1. F-covered bixbyite Y2O3(111) with 9.3 F atoms per nm², etch step *YF3 + HCl(g) → *YF3-Cl + H (on 1 O) (HCl splitting its H-Cl bond), 1.94 nm² supercell: r2SCAN+rVV10 (remark: the surface has many forms, and lower ones may exist) difference in zero-point vibrational energy between the product and the separated reactants 0.16 eV
2. gaseous RuCp(CO), name: carbonyl(cyclopentadienyl)ruthenium: ωB97X-D3(BJ) minimum center–ligand bond length r(Ru–C) 1.871 Å, maximum Ru–C distance (central atom to ligand) 2.240 Å, θ(C-Ru-Cp) 128 degrees
3. Ru(0001) with 1 ML of H in fcc hollow sites, reaction Ru(EtCp)2 → Ru(EtCp)* + EtCp* (Ru(EtCp)2 = bis(ethylcyclopentadienyl)ruthenium), surface cell area 1.01 nm²: rev-vdW-DF2//r2SCAN+rVV10 (remark: not checked against measurements) reaction energy from the separated reactants to the adsorbed products 0.06 eV
4. hydrogenated amorphous silicon, with 10% H (modelled as H12Si108), reaction Si-H + H2 → Si-H + H2 of one molecule with one Si-H bond, at one 1.49 Å bond picked for a low transition state, with the attacked Si bonded to 2 H and 2 Si, and the leaving H to 1 Si: PBE0-D3(BJ) on r2SCAN+rVV10 geometries (remark: not checked against measurements; a learned potential made the glass; some cells of the glass have a lower form) relative energy ΔE of the reactant complex (free gas + empty glass = 0) -0.16 eV
5. fluorinated anatase TiO2(001), with 4.7 terminal F per nm², band of the Ti-F stretch of F bonded to Ti (6 modes per cell), 1.3 nm² surface cell: r2SCAN+rVV10 (remark: such values missed their lab check in r2SCAN+rVV10; the real surface's full reconstruction is left out) ν̃_harm of the band's lowest-wavenumber component 750 cm-1, highest harmonic normal-mode frequency within the band 813 cm-1
6. m-ZrO2(-111) hydroxylated with 4.5 bridging OH nm⁻², reaction OH* + aniline → NHPh* + H2O, 1.33 nm² slab cell, gas phase at 10 Pa: transition-state theory on rev-vdW-DF2//r2SCAN+rVV10 (remark: this method missed its lab check on sticking probabilities; includes a rearrangement of the surface) Arrhenius activation energy of the reaction from the adsorbed state at 250 °C 0.37 eV, log k (base 10, k in s⁻¹) for the surface reaction from the adsorbed state at 250 °C 8.8
7. w-ZnO(0001) capacitor (Au(111) electrodes, shorted, V = 0), 8 cation planes thick, fcc Au strained to fit the film, abrupt single-domain model, at the interface that the polarization points away from: r2SCAN+rVV10 (remark: not checked against measurements; an electrode reconstructed) d_int (last cation plane of the film to first plane of the electrode) 2.85 Å, Δz_buckling (first electrode layer) 0.24 Å, Q_Bader/A of the electrode's nearer half 2.25 e/nm², mean Bader charge q_Bader of the film's outermost O -1.17 e, largest outward offset of the film's O from its terminal cation layer 0.60 Å
8. O vacancy at the 180° domain boundary on the (010) plane in polar Pca2₁ HfO2, tetragonal mode preserved across the wall, polar layers in registry, charge state +2, defect at (0.25, 0.75, 0.25) in the nonpolar parent cell, 3-fold coordinated O site, one defect per 53 Å² of wall, wall motion with O remaining inside its cation tetrahedron: r2SCAN on r2SCAN+rVV10 geometries (remark: not checked against measurements; the wall slides freely from some places; uncorrected for its images' field, which can attract the wall) maximum cumulative energy rise as the domain wall passes the defect, easier direction 0.805 eV, highest overall energy barrier for domain-wall motion past the defect in the harder direction 0.825 eV